Simulation summary

## rhombohedral C2K2MnO6 (R-3m)
r²SCAN+U results
nearest neighbours (C–O): 1.29 Å
nearest neighbours (Mn–O): 2.18 Å
nearest neighbours (K–O): 2.76 Å

## Y5Ni2In4 (Pbam)
r2SCAN results
nearest neighbours (Y–Ni): 2.75 Å
nearest neighbours (Ni–In): 2.82 Å
nearest neighbours (Y–In): 3.15 Å

## cubic BaPd4Si12 (Im-3)
r2SCAN results
nearest neighbours (Si–Si): 2.35 Å
nearest neighbours (Pd–Si): 2.46 Å
nearest neighbours (Ba–Si): 3.30 Å

## hexagonal CaGa2Pd4Y (P-6m2)
r2SCAN results
nearest neighbours (Pd–Ga): 2.60 Å
nearest neighbours (Y–Pd): 2.92 Å
nearest neighbours (Ca–Pd): 3.03 Å

## orthorhombic AuNbRh2 (Pmmn)
r2SCAN results
nearest neighbours (Nb–Rh): 2.72 Å
nearest neighbours (Rh–Au): 2.74 Å

## orthorhombic NPd2Zr3 (Cmmm)
r2SCAN results
nearest neighbours (Zr–N): 2.29 Å
nearest neighbours (Zr–Pd): 2.60 Å

## orthorhombic Al3HfNi (Pnma)
r2SCAN results
nearest neighbours (Ni–Al): 2.31 Å
nearest neighbours (Hf–Al): 2.88 Å

## monoclinic AgLaSr2Te4 (P2/m)
r²SCAN+rVV10 results
nearest neighbours (Ag–Te): 3.15 Å
nearest neighbours (La–Te): 3.21 Å
nearest neighbours (Sr–Te): 3.28 Å